Calculated properties

r²SCAN predicts that the (010) surface of Zr5In [Cmmm] (6.8 Å film) has a calculated electronic band gap of 0.00 eV.

LDA predicts that copper-site magnesium (Mg(Cu)) (site 1 of 2) in enargite-type Cu₃SbS₄ (site fraction 1/12) has a density of electronic states g(E) within roughly 0.4 eV on either side of the Fermi level of 0.339 states/eV per atom.

r2SCAN+rVV10 predicts that iron-site antimony (Sb(Fe)) in Li₂FeSiO₄ [No. 31] (site fraction 1/4) has a substitutional energy of 3.30 eV.

PET-OMat-S (machine-learned potential) gives the (110) surface of Sr4PbS5 [I4/m] (13.3 Å film) a surface energy σ of 0.59 J/m2.

HSE06 gives a neutral Cu-on-As antisite in Cu3AsSe4 [Pmn21] (32-atom cell, from the pure elements) (remark: doubtful: it includes the strain energy of another functional's geometry) an E_form of 1.54 eV.

PET-OMAD-S (machine-learned potential) predicts that HfPdAgIn [F-43m] (remark: without LO-TO splitting) has a maximum zone-center phonon frequency (no LO-TO splitting) of 148 1/cm.

HSE06 predicts that a neutral oxygen interstitial (Oᵢ) in LiIrBi₂O₆ [No. 146] (pure-element reservoirs, 30-atom supercell) (remark: doubtful: it includes the strain energy of another functional's geometry) has an E_form of 1.67 eV.

PBEsol+D3(BJ) gives Cu₃Ge(0001) surface [No. 194] (d_slab = 12.5 Å) a work function Φ of 4.75 eV. Measurements on Cu3Ge (ε1 (orthorhombic), Pmmn) find a work function of 4.47 eV (film, epitaxial on c-plane sapphire, twinned, average over surface, KPFM).

vdW-DF predicts that Zr₂PbC MAX phase has a density of electronic states g(E) within roughly 0.2 eV on either side of the Fermi level of 0.428 states/eV per atom.

N12 gives neutral silicon on the cobalt site (Si(Co)) in FeCoHfSi₂ [No. 119] (pure-element reservoirs, 25-atom supercell) (remark: doubtful: it includes the strain energy of another functional's geometry) an E_form of 1.50 eV.

PBEsol predicts that a neutral missing ytterbium atom (v(Yb)) in YbPt₂B [No. 180] (36 atoms/cell) (remark: doubtful: the average over energy may be far from the value at the Fermi level itself, and can even change the other way) has a density of electronic states g(E) within roughly 0.4 eV on either side of the Fermi level of 3.616 states/eV per atom.

MACE-MPA-0 (machine-learned potential) predicts that TaCuZn₂(110) surface [No. 123] (d_slab = 5.9 Å) has a surface energy σ of 1.61 J/m2.

PBEsol gives Ti₃ZnC [No. 166] a mean atomic volume of 14.0 A^3/atom.

LDA gives a neutral Mg vacancy in Mg2Pt3Si [R-3m] (24-atom cell, from the pure elements) (remark: doubtful: it includes the strain energy of another functional's geometry) an E_form of 2.47 eV.

r2SCAN+D3(BJ) predicts that TaMo₃S₄Se₄ [No. 1] has a density of electronic states g(E) within roughly 0.4 eV on either side of the Fermi level of 0.279 states/eV per atom.

PET-MAD-S 1.6 (machine-learned potential) gives ZrTiAs₂(112̄0) surface [No. 186] (d_slab = 7.4 Å) a surface energy σ of 1.51 J/m2.

r²SCAN predicts that HfTi₇Mo₆ [No. 6] has a mean nearest-neighbour (NN) distance of titanium for a coordination number of 8 of 2.773 Å and a mean nearest-neighbour (NN) distance of hafnium for a coordination number of 8 of 2.829 Å.

HSE06+D3(BJ) predicts that a neutral missing sulfur atom (v(S)) (site 3 of 4) in TiSnS₂Se₂ [No. 156] (48 atoms/cell) has a calculated energy gap between occupied and unoccupied states of 0.000 eV.

r²SCAN predicts that iridium-site manganese (Mn(Ir)) in Ca₄IrO₆ [No. 167] (site fraction 1/4) has a lattice parameter a of 9.280 Å, a c of 11.13 Å, an average bond length at the dopant site (6 nearest neighbors) of 1.925 Å and a volume change per atom of -0.945 %.

PBEsol gives oxygen-site germanium (Ge(O)) in beta-cristobalite SiO₂ [No. 122] (site fraction 1/16) a calculated largest E_g near the Fermi energy of 2.111 eV and a calculated energy gap between occupied and unoccupied states of 1.384 eV. In experiments on undoped SiO2 (quartz, P3121), the band gap is 9.0 eV (approximate).

r²SCAN predicts that BaCaSb(001) surface [No. 129] (d_slab = 17.6 Å) has a mean distance to the closest neighbouring atom of 3.395 Å, a slab thickness d between the centres of the outermost atoms of 15.48 Å and a shortest interatomic distance d_min of 3.239 Å.

r2SCAN+SOC predicts that a neutral molybdenum interstitial (Moᵢ) in Mo₃Se₃I [No. 148] (28 atoms/cell) (remark: doubtful: the average over energy may be far from the value at the Fermi level itself, and can even change the other way) has a density of electronic states g(E) within roughly 0.4 eV on either side of the Fermi level of 0.320 states/eV per atom.

HSE06 gives the (100) surface of BaPdAlSi2 [I-4m2] (6.4 Å film) a work function Φ of 3.68 eV.

r²SCAN predicts that a (110) surface slab of MnPd₄Cu₄ (about 11 Å thick, orientation given in the ordered crystal's axes, with zinc in place of the outermost copper) has a calculated electronic band gap of 0.00 eV.